DFT results

At the r2SCAN+rVV10 level, hexagonal C(0001) on cubic CdSe(110) shows a shortest nearest-neighbor distance across the interface of 3.46 Å and an interface dipole potential step ΔV of -0.39 eV.